First-principles data

Task: estimate the DFT (r2SCAN) result for a Σ3(112) grain boundary in Mo with C in hole 2, in a 3-fold cell.
Answer: segregation energy per defect -1.58 eV, boundary energy -0.0100 J/m² and excess volume 0.233 Å

Task: estimate the PET-MAD (a learned potential, grain ang: 16, relaxed ang: 11) result for the O-doped Mo Σ5(310) GB (interstitial site 3).
Answer: segregation energy per defect -2.41 eV, boundary energy -0.82 J/m² and excess volume 0.572 Å

Q: What does DFT (r2SCAN) give for the Ru (11$\bar{2}$4) GB + O interstitial (site #2)?
A: The segregation energy per defect is -1.41 eV and the excess volume is 0.529 Å.

Q: What does r2SCAN (VASP, on a learned potential's structure, cutoff ev: 450, mesh ang: 45) give for the C-doped Cu Σ5(310) GB (interstitial site 1)?
A: The segregation energy per defect is -0.69 eV and the boundary energy is 0.42 J/m².

Task: estimate the r2SCAN (VASP, on a learned potential's structure, grain ang: 14, mesh ang: 32, relaxed ang: 10) result for a (11$\bar{2}$2) grain boundary in Ru with C at interstitial sites 2 and 3.
Answer: segregation energy per defect -0.96 eV and boundary energy -0.5 J/m²

Task: estimate the r2SCAN (our DFT code, on a learned potential's structure, mesh ang: 45) result for a Σ = 19 (331) grain boundary in Rh with S inserted into cavity 1.
Answer: segregation energy per defect -1.42 eV and boundary energy -0.15 J/m²

Q: What does PET-MAD (a learned potential) give for a Cu Σ3(112) grain boundary with O at interstitial site 3 (2-fold supercell)?
A: The segregation energy per defect is -0.83 eV and the excess volume is 0.446 Å.

Task: estimate the r2SCAN (our DFT code, on a learned potential's structure, grain ang: 15, mesh ang: 32, relaxed ang: 10) result for a Σ3(111) grain boundary in W, second form, with its tight atom taken out.
Answer: segregation energy per defect -4.21 eV